Relaxed structures from a DFT study of Nb(CH3)3Cl2 adsorbed on Si-terminated NbSi2(10-12) precovered with 5.2 I per nm²

They can include metastable forms and reference structures, such as a clean host or a free molecule. Learned potentials proposed many of the starting structures, and made any amorphous part.

A slab (C3Cl2H9I8Nb28Si60), relaxed in rev-vdW-DF2 with the first 45 atoms held:
110
Lattice="14.3393 0 0 -4.658 10.7008 0 0 0 27.5" pbc="T T F"
Si 10.837 1.617 6
Si 6.56 2.243 6.037
Si -0.275 5.184 6
Si 9.787 5.81 6.037
Si 2.952 8.751 6
Si -1.325 9.377 6.037
Si 13.782 0.504 6.487
Si 2.67 4.071 6.487
Si 5.897 7.638 6.487
Nb 8.364 0.541 6.881
Si 4.105 1.081 6.863
Nb 11.592 4.108 6.881
Si 7.332 4.648 6.863
Nb 0.479 7.674 6.881
Si 10.559 8.215 6.863
Nb 0.284 2.986 7.313
Nb 3.511 6.553 7.313
Nb 6.738 10.12 7.313
Nb 1.702 0.082 7.744
Nb 4.929 3.648 7.744
Nb 8.156 7.215 7.744
Si 9.119 3.031 7.763
Si -1.993 6.598 7.763
Si 1.234 10.165 7.763
Si 12.238 1.901 8.138
Si 1.126 5.468 8.138
Si 4.353 9.035 8.138
Si 6.803 2.023 8.588
Si 2.526 2.649 8.626
Si 10.03 5.59 8.588
Si 5.753 6.216 8.626
Si -1.082 9.157 8.588
Si 8.981 9.783 8.626
Si 9.748 0.911 9.076
Si -1.364 4.478 9.076
Si 1.863 8.045 9.076
Nb 4.331 0.947 9.47
Si 0.071 1.487 9.451
Nb 7.558 4.514 9.47
Si 3.298 5.054 9.451
Nb 10.785 8.081 9.47
Si 6.525 8.621 9.451
Nb 10.589 3.393 9.901
Nb -0.523 6.96 9.901
Nb 2.704 10.526 9.901
Nb 12.014 0.505 10.288
Si 5.096 3.434 10.323
Nb 0.9 4.069 10.286
Si 8.325 6.998 10.321
Nb 4.124 7.63 10.283
Si -2.792 10.568 10.325
Si 8.226 2.292 10.712
Si 11.451 5.867 10.702
Si 0.336 9.431 10.705
Si 12.839 3.07 11.147
Si 1.725 6.634 11.145
Si 4.946 10.188 11.123
Si 2.687 2.411 11.239
Si 5.916 5.979 11.238
Si 9.141 9.545 11.237
Si 5.73 1.313 11.743
Si 8.964 4.88 11.744
Si -2.15 8.446 11.747
Nb 0.275 1.388 11.993
Nb 3.504 4.954 11.992
Nb 6.731 8.517 11.994
Si 10.49 1.866 12.186
Si -0.636 5.422 12.175
Si 2.6 8.993 12.18
Nb 3.349 0.207 12.439
Nb 6.578 3.776 12.439
Nb 9.805 7.342 12.433
Nb 11.235 4.39 12.834
Nb 0.12 7.944 12.84
Si 12.29 0.362 12.914
Nb 7.99 0.829 12.875
Si 1.16 3.92 12.906
Si 4.369 7.454 12.91
Si 4.217 2.759 13.109
Si 7.449 6.321 13.107
Si -3.675 9.888 13.111
Si 8.916 3.135 13.52
Si -2.2 6.69 13.507
Si 5.274 9.997 13.545
Si 1.018 10.237 13.507
Si -1.104 2.902 13.729
Si 2.076 6.407 13.727
I 3.156 1.522 15.11
I 6.378 5.083 15.116
I 9.589 8.643 15.125
I 10.162 4.128 15.545
I 6.894 0.456 15.591
I -0.961 7.597 15.56
I -0.659 2.265 16.175
I 2.513 5.738 16.163
Cl 5.619 8.772 16.172
H 10.064 0.968 16.463
C 10.102 0.969 17.563
H 11 1.521 17.886
H 3.255 8.217 17.867
H 9.207 1.474 17.965
H 8.167 9.335 18.116
H 7.423 7.71 18.272
Nb 5.516 9.683 18.357
C 7.429 8.733 18.678
C 3.685 8.659 18.779
H 2.967 9.367 19.223
H 3.887 7.857 19.51
H 7.711 8.713 19.739
Cl 5.568 10.558 20.503

A slab (C3Cl2H9I8Nb28Si60), relaxed in rev-vdW-DF2 with the first 45 atoms held:
110
Lattice="14.3393 0 0 -4.658 10.7008 0 0 0 27.5" pbc="T T F"
Si 10.837 1.617 6
Si 6.56 2.243 6.037
Si -0.275 5.184 6
Si 9.787 5.81 6.037
Si 2.952 8.751 6
Si -1.325 9.377 6.037
Si 13.782 0.504 6.487
Si 2.67 4.071 6.487
Si 5.897 7.638 6.487
Nb 8.364 0.541 6.881
Si 4.105 1.081 6.863
Nb 11.592 4.108 6.881
Si 7.332 4.648 6.863
Nb 0.479 7.674 6.881
Si 10.559 8.215 6.863
Nb 0.284 2.986 7.313
Nb 3.511 6.553 7.313
Nb 6.738 10.12 7.313
Nb 1.702 0.082 7.744
Nb 4.929 3.648 7.744
Nb 8.156 7.215 7.744
Si 9.119 3.031 7.763
Si -1.993 6.598 7.763
Si 1.234 10.165 7.763
Si 12.238 1.901 8.138
Si 1.126 5.468 8.138
Si 4.353 9.035 8.138
Si 6.803 2.023 8.588
Si 2.526 2.649 8.626
Si 10.03 5.59 8.588
Si 5.753 6.216 8.626
Si -1.082 9.157 8.588
Si 8.981 9.783 8.626
Si 9.748 0.911 9.076
Si -1.364 4.478 9.076
Si 1.863 8.045 9.076
Nb 4.331 0.947 9.47
Si 0.071 1.487 9.451
Nb 7.558 4.514 9.47
Si 3.298 5.054 9.451
Nb 10.785 8.081 9.47
Si 6.525 8.621 9.451
Nb 10.589 3.393 9.901
Nb -0.523 6.96 9.901
Nb 2.704 10.526 9.901
Nb 12.009 0.496 10.283
Si 5.095 3.433 10.326
Nb 0.903 4.072 10.286
Si 8.322 7.002 10.324
Nb 4.128 7.637 10.291
Si -2.786 10.566 10.322
Si 8.221 2.296 10.706
Si 11.452 5.861 10.706
Si 0.339 9.432 10.706
Si 12.831 3.046 11.107
Si 1.728 6.64 11.149
Si 4.951 10.201 11.148
Si 2.688 2.41 11.237
Si 5.915 5.98 11.243
Si 9.143 9.545 11.238
Si 8.952 4.879 11.742
Si -2.147 8.444 11.746
Si 5.735 1.31 11.752
Nb 0.279 1.381 11.995
Nb 3.503 4.954 11.993
Nb 6.732 8.523 11.995
Si 10.481 1.859 12.18
Si -0.622 5.432 12.182
Si 2.588 8.994 12.174
Nb 3.354 0.206 12.436
Nb 6.576 3.774 12.442
Nb 9.806 7.342 12.438
Nb 8.006 0.812 12.843
Nb 0.121 7.949 12.843
Si 12.263 0.332 12.909
Si 1.187 3.936 12.908
Nb 11.214 4.395 12.857
Si 4.388 7.504 12.918
Si 4.212 2.754 13.112
Si 7.445 6.328 13.112
Si -3.657 9.886 13.105
Si -1.148 2.922 13.513
Si 8.908 3.108 13.514
Si -2.198 6.693 13.517
Si 1.026 10.249 13.516
Si 2.135 6.474 13.732
Si 5.35 10.031 13.737
I 3.161 1.506 15.136
I 6.389 5.093 15.117
I 9.632 8.643 15.118
I 6.939 0.445 15.564
I 10.148 4.032 15.584
I -0.946 7.59 15.569
H -0.075 1.443 15.793
H -0.17 3.242 16.042
H 12.663 2.227 16.153
I 2.544 5.799 16.18
I 5.844 9.507 16.205
C -0.585 2.258 16.323
Cl 1.001 0.21 18.157
Nb -0.329 2.099 18.472
Cl -1.62 4.04 18.596
H 1.702 3.847 18.711
H 11.666 0.878 18.971
C 1.275 3.142 19.446
C 12.546 1.035 19.619
H 2.057 2.45 19.787
H 12.931 0.06 19.949
H 0.884 3.717 20.299
H 12.245 1.634 20.492

A slab (C3Cl2H9I8Nb28Si60), relaxed in rev-vdW-DF2 with the first 45 atoms held:
110
Lattice="14.3393 0 0 -4.658 10.7008 0 0 0 27.5" pbc="T T F"
Si 10.837 1.617 6
Si 6.56 2.243 6.037
Si -0.275 5.184 6
Si 9.787 5.81 6.037
Si 2.952 8.751 6
Si -1.325 9.377 6.037
Si 13.782 0.504 6.487
Si 2.67 4.071 6.487
Si 5.897 7.638 6.487
Nb 8.364 0.541 6.881
Si 4.105 1.081 6.863
Nb 11.592 4.108 6.881
Si 7.332 4.648 6.863
Nb 0.479 7.674 6.881
Si 10.559 8.215 6.863
Nb 0.284 2.986 7.313
Nb 3.511 6.553 7.313
Nb 6.738 10.12 7.313
Nb 1.702 0.082 7.744
Nb 4.929 3.648 7.744
Nb 8.156 7.215 7.744
Si 9.119 3.031 7.763
Si -1.993 6.598 7.763
Si 1.234 10.165 7.763
Si 12.238 1.901 8.138
Si 1.126 5.468 8.138
Si 4.353 9.035 8.138
Si 6.803 2.023 8.588
Si 2.526 2.649 8.626
Si 10.03 5.59 8.588
Si 5.753 6.216 8.626
Si -1.082 9.157 8.588
Si 8.981 9.783 8.626
Si 9.748 0.911 9.076
Si -1.364 4.478 9.076
Si 1.863 8.045 9.076
Nb 4.331 0.947 9.47
Si 0.071 1.487 9.451
Nb 7.558 4.514 9.47
Si 3.298 5.054 9.451
Nb 10.785 8.081 9.47
Si 6.525 8.621 9.451
Nb 10.589 3.393 9.901
Nb -0.523 6.96 9.901
Nb 2.704 10.526 9.901
Nb 12.009 0.473 10.275
Si 5.108 3.438 10.338
Nb 0.889 4.08 10.349
Nb 4.133 7.622 10.295
Si 8.342 7 10.353
Si -2.821 10.591 10.351
Si 8.205 2.29 10.706
Si 11.377 5.878 10.695
Si 0.327 9.41 10.707
Si 1.759 6.679 11.1
Si 4.961 10.192 11.133
Si 12.839 3.065 11.217
Si 5.956 5.946 11.205
Si 2.658 2.425 11.257
Si 9.196 9.567 11.3
Si 5.74 1.31 11.742
Si 8.944 4.844 11.73
Si -2.144 8.496 11.724
Nb 0.24 1.367 12.03
Nb 3.576 5.007 11.958
Si -0.842 5.415 12.024
Nb 6.741 8.529 11.957
Si 10.437 1.798 12.067
Si 2.563 8.98 12.062
Nb 3.378 0.198 12.419
Nb 6.632 3.703 12.508
Nb 9.711 7.311 12.589
Nb 8.01 0.738 12.809
Nb 0.165 7.858 12.848
Si 12.219 0.151 12.9
Nb 11.159 4.444 12.884
Si 4.412 7.559 12.879
Si 1.269 4.956 12.96
Si 4.23 2.794 13.059
Si 7.223 6.391 13.199
Si -3.621 9.93 13.331
Si -2.237 6.789 13.454
Si 1.037 10.192 13.464
Si 8.996 2.878 13.643
Si 12.432 2.356 13.735
Si 5.212 9.851 13.776
Si 2.413 6.825 13.968
H 9.18 8.147 14.416
I 0.583 3.045 14.594
Nb 8.669 5.052 14.807
H 5.582 6.146 15.034
C 6.631 6.483 15.024
C 9.417 7.2 15.012
I 3.603 1.432 15.13
Cl 6.546 3.625 15.074
H 6.706 7.551 15.244
Cl 11.028 4.766 15.388
I 7.006 0.177 15.528
H 10.39 7.345 15.49
I -0.938 7.576 15.523
H 8.675 7.373 15.809
H 7.077 5.989 15.92
I -4.028 10.201 15.886
I 11.824 1.686 16.124
I 2.78 6.056 16.343
I 5.396 9.308 16.339
C 8.581 4.867 17.056
H 8.938 3.837 17.23
H 7.588 4.962 17.524
H 9.277 5.559 17.551

A slab (C3Cl2H9I8Nb28Si60), relaxed in rev-vdW-DF2 with the first 45 atoms held:
110
Lattice="14.3393 0 0 -4.658 10.7008 0 0 0 27.5" pbc="T T F"
Si 10.837 1.617 6
Si 6.56 2.243 6.037
Si -0.275 5.184 6
Si 9.787 5.81 6.037
Si 2.952 8.751 6
Si -1.325 9.377 6.037
Si 13.782 0.504 6.487
Si 2.67 4.071 6.487
Si 5.897 7.638 6.487
Nb 8.364 0.541 6.881
Si 4.105 1.081 6.863
Nb 11.592 4.108 6.881
Si 7.332 4.648 6.863
Nb 0.479 7.674 6.881
Si 10.559 8.215 6.863
Nb 0.284 2.986 7.313
Nb 3.511 6.553 7.313
Nb 6.738 10.12 7.313
Nb 1.702 0.082 7.744
Nb 4.929 3.648 7.744
Nb 8.156 7.215 7.744
Si 9.119 3.031 7.763
Si -1.993 6.598 7.763
Si 1.234 10.165 7.763
Si 12.238 1.901 8.138
Si 1.126 5.468 8.138
Si 4.353 9.035 8.138
Si 6.803 2.023 8.588
Si 2.526 2.649 8.626
Si 10.03 5.59 8.588
Si 5.753 6.216 8.626
Si -1.082 9.157 8.588
Si 8.981 9.783 8.626
Si 9.748 0.911 9.076
Si -1.364 4.478 9.076
Si 1.863 8.045 9.076
Nb 4.331 0.947 9.47
Si 0.071 1.487 9.451
Nb 7.558 4.514 9.47
Si 3.298 5.054 9.451
Nb 10.785 8.081 9.47
Si 6.525 8.621 9.451
Nb 10.589 3.393 9.901
Nb -0.523 6.96 9.901
Nb 2.704 10.526 9.901
Nb 12.009 0.496 10.283
Si 5.093 3.433 10.325
Nb 0.901 4.072 10.288
Si 8.323 7.001 10.323
Nb 4.127 7.635 10.285
Si -2.788 10.566 10.321
Si 8.221 2.297 10.706
Si 11.453 5.859 10.712
Si 0.339 9.434 10.702
Si 12.831 3.054 11.123
Si 1.727 6.637 11.146
Si 4.952 10.201 11.145
Si 2.686 2.412 11.237
Si 5.915 5.978 11.239
Si 9.143 9.546 11.238
Si 5.735 1.313 11.747
Si 8.956 4.88 11.743
Si -2.149 8.447 11.743
Nb 0.277 1.383 11.994
Nb 3.502 4.955 11.993
Nb 6.731 8.521 11.992
Si 10.485 1.859 12.179
Si -0.622 5.433 12.186
Si 2.591 8.989 12.176
Nb 3.351 0.208 12.434
Nb 6.575 3.774 12.439
Nb 9.805 7.343 12.439
Nb 8.005 0.81 12.841
Nb 0.123 7.957 12.834
Si 12.253 0.318 12.91
Si 1.178 3.928 12.914
Nb 11.216 4.396 12.874
Si 4.387 7.486 12.905
Si 4.21 2.754 13.112
Si 7.444 6.326 13.109
Si -3.664 9.888 13.107
Si -1.183 2.859 13.545
Si 8.904 3.103 13.506
Si -2.196 6.702 13.519
Si 1.027 10.257 13.507
Si 2.122 6.467 13.729
Si 5.3 9.969 13.727
I 3.133 1.509 15.126
I 6.384 5.088 15.11
I 9.605 8.651 15.116
I -0.951 7.695 15.544
I 6.924 0.464 15.56
I 10.122 4.024 15.59
Cl 13.477 1.638 16.164
I 2.567 5.833 16.174
I 5.737 9.296 16.16
H -1.043 4.54 16.462
C -1.017 4.536 17.562
H 11.05 1.145 17.799
H -0.11 5.066 17.897
H -1.905 5.061 17.954
H 1.643 2.128 18.148
H 0.856 0.526 18.312
Nb -1.004 2.546 18.349
C 0.882 1.553 18.706
C 11.477 1.555 18.727
H 10.769 2.266 19.181
H 11.656 0.729 19.438
H 1.148 1.538 19.77
Cl -0.977 3.409 20.5

A slab (C3Cl2H9I8Nb28Si60), relaxed in rev-vdW-DF2 with the first 45 atoms held:
110
Lattice="14.3393 0 0 -4.658 10.7008 0 0 0 27.5" pbc="T T F"
Si 10.837 1.617 6
Si 6.56 2.243 6.037
Si -0.275 5.184 6
Si 9.787 5.81 6.037
Si 2.952 8.751 6
Si -1.325 9.377 6.037
Si 13.782 0.504 6.487
Si 2.67 4.071 6.487
Si 5.897 7.638 6.487
Nb 8.364 0.541 6.881
Si 4.105 1.081 6.863
Nb 11.592 4.108 6.881
Si 7.332 4.648 6.863
Nb 0.479 7.674 6.881
Si 10.559 8.215 6.863
Nb 0.284 2.986 7.313
Nb 3.511 6.553 7.313
Nb 6.738 10.12 7.313
Nb 1.702 0.082 7.744
Nb 4.929 3.648 7.744
Nb 8.156 7.215 7.744
Si 9.119 3.031 7.763
Si -1.993 6.598 7.763
Si 1.234 10.165 7.763
Si 12.238 1.901 8.138
Si 1.126 5.468 8.138
Si 4.353 9.035 8.138
Si 6.803 2.023 8.588
Si 2.526 2.649 8.626
Si 10.03 5.59 8.588
Si 5.753 6.216 8.626
Si -1.082 9.157 8.588
Si 8.981 9.783 8.626
Si 9.748 0.911 9.076
Si -1.364 4.478 9.076
Si 1.863 8.045 9.076
Nb 4.331 0.947 9.47
Si 0.071 1.487 9.451
Nb 7.558 4.514 9.47
Si 3.298 5.054 9.451
Nb 10.785 8.081 9.47
Si 6.525 8.621 9.451
Nb 10.589 3.393 9.901
Nb -0.523 6.96 9.901
Nb 2.704 10.526 9.901
Nb 12.009 0.496 10.283
Si 5.094 3.433 10.326
Nb 0.903 4.072 10.286
Si 8.322 7.002 10.324
Nb 4.127 7.637 10.29
Si -2.786 10.566 10.322
Si 8.221 2.297 10.706
Si 11.452 5.861 10.706
Si 0.339 9.432 10.706
Si 12.831 3.046 11.108
Si 1.728 6.64 11.149
Si 4.951 10.201 11.148
Si 2.688 2.41 11.237
Si 5.915 5.98 11.243
Si 9.143 9.545 11.238
Si 8.952 4.879 11.742
Si -2.147 8.444 11.746
Si 5.735 1.31 11.752
Nb 0.279 1.382 11.995
Nb 3.503 4.954 11.993
Nb 6.732 8.523 11.995
Si 10.481 1.859 12.18
Si -0.622 5.432 12.182
Si 2.588 8.993 12.174
Nb 3.354 0.206 12.436
Nb 6.575 3.774 12.442
Nb 9.806 7.342 12.438
Nb 8.006 0.812 12.843
Nb 0.121 7.949 12.844
Si 12.263 0.331 12.909
Si 1.187 3.935 12.908
Nb 11.214 4.395 12.857
Si 4.388 7.504 12.918
Si 4.211 2.754 13.112
Si 7.445 6.328 13.112
Si -3.657 9.886 13.105
Si -1.15 2.919 13.514
Si 8.907 3.108 13.514
Si -2.198 6.693 13.516
Si 1.026 10.249 13.516
Si 2.133 6.472 13.732
Si 5.348 10.028 13.736
I 3.16 1.506 15.135
I 6.388 5.094 15.117
I 9.632 8.644 15.118
I 6.938 0.446 15.564
I 10.146 4.032 15.584
I -0.946 7.59 15.569
H -0.078 1.443 15.802
H -0.192 3.239 16.061
H 12.651 2.21 16.16
I 2.542 5.794 16.179
I 5.842 9.503 16.204
C -0.599 2.249 16.335
Cl 1.017 0.218 18.169
Nb -0.343 2.084 18.484
Cl -1.671 4.001 18.619
H 1.626 3.899 18.739
H 11.661 0.849 18.994
C 1.238 3.159 19.461
C 12.55 0.995 19.631
H 2.05 2.488 19.772
H 12.941 0.016 19.939
H 0.838 3.695 20.335
H 12.263 1.578 20.519

A slab (C3Cl2H9I8Nb28Si60), relaxed in rev-vdW-DF2 with the first 45 atoms held:
110
Lattice="14.3393 0 0 -4.658 10.7008 0 0 0 27.5" pbc="T T F"
Si 10.837 1.617 6
Si 6.56 2.243 6.037
Si -0.275 5.184 6
Si 9.787 5.81 6.037
Si 2.952 8.751 6
Si -1.325 9.377 6.037
Si 13.782 0.504 6.487
Si 2.67 4.071 6.487
Si 5.897 7.638 6.487
Nb 8.364 0.541 6.881
Si 4.105 1.081 6.863
Nb 11.592 4.108 6.881
Si 7.332 4.648 6.863
Nb 0.479 7.674 6.881
Si 10.559 8.215 6.863
Nb 0.284 2.986 7.313
Nb 3.511 6.553 7.313
Nb 6.738 10.12 7.313
Nb 1.702 0.082 7.744
Nb 4.929 3.648 7.744
Nb 8.156 7.215 7.744
Si 9.119 3.031 7.763
Si -1.993 6.598 7.763
Si 1.234 10.165 7.763
Si 12.238 1.901 8.138
Si 1.126 5.468 8.138
Si 4.353 9.035 8.138
Si 6.803 2.023 8.588
Si 2.526 2.649 8.626
Si 10.03 5.59 8.588
Si 5.753 6.216 8.626
Si -1.082 9.157 8.588
Si 8.981 9.783 8.626
Si 9.748 0.911 9.076
Si -1.364 4.478 9.076
Si 1.863 8.045 9.076
Nb 4.331 0.947 9.47
Si 0.071 1.487 9.451
Nb 7.558 4.514 9.47
Si 3.298 5.054 9.451
Nb 10.785 8.081 9.47
Si 6.525 8.621 9.451
Nb 10.589 3.393 9.901
Nb -0.523 6.96 9.901
Nb 2.704 10.526 9.901
Nb 12.009 0.496 10.283
Si 5.094 3.433 10.326
Nb 0.903 4.072 10.286
Si 8.322 7.002 10.324
Nb 4.127 7.637 10.29
Si -2.786 10.566 10.322
Si 8.221 2.297 10.706
Si 11.452 5.861 10.706
Si 0.339 9.432 10.706
Si 12.831 3.046 11.107
Si 1.728 6.64 11.149
Si 4.951 10.201 11.148
Si 2.688 2.41 11.237
Si 5.915 5.98 11.243
Si 9.143 9.545 11.238
Si 8.952 4.879 11.742
Si -2.147 8.444 11.746
Si 5.735 1.31 11.752
Nb 0.279 1.382 11.995
Nb 3.503 4.954 11.993
Nb 6.732 8.523 11.994
Si 10.481 1.859 12.18
Si -0.622 5.432 12.182
Si 2.588 8.994 12.174
Nb 3.353 0.206 12.436
Nb 6.575 3.774 12.442
Nb 9.806 7.342 12.438
Nb 8.006 0.812 12.843
Nb 0.121 7.949 12.844
Si 12.263 0.332 12.909
Si 1.187 3.936 12.908
Nb 11.214 4.395 12.857
Si 4.387 7.504 12.918
Si 4.211 2.754 13.112
Si 7.445 6.328 13.112
Si -3.657 9.886 13.104
Si -1.148 2.922 13.513
Si 8.907 3.108 13.514
Si -2.198 6.693 13.516
Si 1.026 10.249 13.516
Si 2.133 6.471 13.732
Si 5.348 10.029 13.736
I 3.16 1.506 15.135
I 6.388 5.094 15.117
I 9.633 8.645 15.119
I 6.939 0.446 15.564
I 10.146 4.032 15.584
I -0.946 7.589 15.569
H -0.082 1.439 15.798
H 12.652 2.221 16.145
H -0.18 3.237 16.055
I 2.542 5.792 16.179
I 5.842 9.502 16.203
C -0.598 2.251 16.327
Cl 1.014 0.227 18.173
Nb -0.36 2.085 18.477
Cl -1.693 3.999 18.605
H 1.579 3.929 18.766
H 11.635 0.859 18.968
C 1.204 3.168 19.472
C 12.525 0.991 19.608
H 2.028 2.506 19.77
H 12.909 0.004 19.902
H 0.794 3.679 20.357
H 12.241 1.564 20.503
